Computed values

ScAl₂Si in No. 119
functional: PBEsol+SOC
formation energy: -0.4 eV per atom

TaTiW₂ in No. 225
functional: rSCAN
formation energy: 0.0 eV per atom

ZnSn₄SeTe₄ in No. 107
functional: SG4
formation energy: -0.3 eV per atom

Zr3CdC in Pm-3m
functional: r2SCAN+rVV10
formation energy: -0.6 eV per atom

GaAlAs2 in Pmc21
functional: HSE06 hybrid DFT
remark: doubtful: it includes the strain energy of another functional's geometry
formation energy: -0.5 eV per atom

ScLaAgCu in No. 216
functional: r2SCAN+SOC
formation energy: -0.1 eV per atom

ZnGaPO in No. 29
functional: r2SCAN meta-GGA
formation energy: -1.0 eV per atom

NiCuAs in No. 129
functional: GAM
formation energy: 0.0 eV per atom

SrPt₂Ga₃ in No. 191
functional: HSE06 hybrid DFT
formation energy: -0.8 eV per atom

TaSiCSn in No. 160
functional: DFT (PBEsol)
formation energy: 0.7 eV per atom

Cu₂CrS₄ in No. 121
functional: rVV10
formation energy: -0.5 eV per atom

Cu2GaAlS4 in I-42m
functional: HSE06 hybrid DFT
formation energy: -0.8 eV per atom

GaAl₂BP₄ in No. 38
functional: r2SCAN meta-GGA
formation energy: -0.4 eV per atom

Ru₅Ge₂Si₃ in No. 123
functional: r2SCAN+rVV10
formation energy: -0.5 eV per atom

AuGa₅Te₈ in No. 111
functional: r2SCAN+rVV10
remark: doubtful: it includes the strain energy of another functional's geometry
formation energy: -0.3 eV per atom

BeAlSiP₃ in No. 9
functional: HSE06 hybrid DFT
remark: doubtful: it includes the strain energy of another functional's geometry
formation energy: -0.5 eV per atom

RhPt₂Zn₄ in No. 139
functional: HSE06 hybrid DFT
remark: doubtful: it includes the strain energy of another functional's geometry
formation energy: -0.6 eV per atom

CaCu₂SiSe₄ in No. 121
functional: r2SCAN meta-GGA
formation energy: -0.8 eV per atom

Ti₆Nb₂CN in No. 225
functional: DFT-LDA
remark: doubtful: it includes the strain energy of another functional's geometry
formation energy: -0.6 eV per atom

PdCuZn₂ in No. 225
functional: SevenNet-0 (machine-learned potential)
formation energy: -0.3 eV per atom

CaPdTe in No. 109
functional: rSCAN
remark: doubtful: it includes the strain energy of another functional's geometry
formation energy: -1.1 eV per atom

BaIn2S2Se2 in Cccm
functional: PET-OMAD-S (machine-learned potential)
formation energy: -1.0 eV per atom

CdHgZn2Te4 in P-42m
functional: DFT (PBEsol)
formation energy: -0.3 eV per atom

Ta₂MoW₃ in No. 65
functional: r2SCAN+D3(BJ)-ATM
formation energy: -0.1 eV per atom

LiAgF₂ in No. 166
functional: DFT-LDA
formation energy: -2.1 eV per atom

H2P2ZrO6 in P-3
functional: DFT-LDA
formation energy: -2.4 eV per atom

Ag₂ZnSnTe₄ in No. 121
functional: HSE06 hybrid DFT
remark: doubtful: it includes the strain energy of another functional's geometry
formation energy: -0.3 eV per atom

Pt4AgCu5 in Pmmm
functional: MS-PBEl
remark: doubtful: it includes the strain energy of another functional's geometry
formation energy: -0.1 eV per atom

Sr₅Mg in No. 189
functional: DFT (PBEsol)
formation energy: 0.0 eV per atom

TaV₂N₃ in No. 155
functional: HSE06 hybrid DFT
remark: doubtful: it includes the strain energy of another functional's geometry
formation energy: -1.3 eV per atom

Ac₂Lu₂Te₃S₃ in No. 8
functional: r2SCAN meta-GGA
formation energy: -2.1 eV per atom

Sn₃GeSi₂ in No. 44
functional: r2SCAN meta-GGA
formation energy: 0.1 eV per atom